DFT results

When the In-Sc pair (InHf–ScHf) in monoclinic HfO<sub>2</sub> (P2<sub>1</sub>/c, monoclinic) (charge -1, spin 1/2, about C1 symmetry, nucleus: O with 2 Hf at 2.02 to 2.09 Å and 1 In at 2.10 Å, 2.67 Å from the atom with the most spin) is calculated with HSE (remark: a lower, rearranged state exists), the net p spin on the atom (in its PAW sphere) is 0.026 electrons.

We ran PBEsol ΔSCF on r2SCAN+rVV10 geometries on a surface O atom (bonded to 3 Al, and to Zr of the adsorbate; 2.4 Å below the adsorbate-free surface's top heavy atom) beside the adsorbed product of the step O-H* + Zr(NMe2)4 → O-Zr(NMe2)3* + HNMe2 on chlorinated α-Al2O3(0001), with 5.1 terminal Cl and 5.1 bridging OH per nm² (coverage 0.73 per nm²) (remark: its lab check passed, but had no case like this; the product may have lower forms) and found that its core-level O 1s binding energy (from the vacuum level of the adsorbate-free surface, calibrated to one measured line) is 538.08 eV and its core-level O 1s binding-energy shift (relative to the substrate's own line) is 0.04 eV.

When CF<sub>2</sub> on the 2×1 Ge(100) surface, each dimer half SH- and half H-terminated, with the SH ends all on one side of the row (coverage 0.78 per nm², reacted: CHF2 (with H from the surface, on Ge)) is calculated with r2SCAN+rVV10 (remark: not checked against measurements; other products may be lower), the reactive adsorption energy from the gas (negative if exothermic) is -2.75 eV.

When a (001) MgO/ZnO superlattice in the rock-salt structure (alternating 3 and 1 cation layers, stress-free, space group P4/mmm) is calculated with GGA-PBEsol (remark: not checked against measurements), the lowest zone-center optical phonon (16-atom cell, no LO-TO splitting) is 144 cm-1 and the highest zone-center optical phonon (16-atom cell, no LO-TO splitting) is 600 cm-1.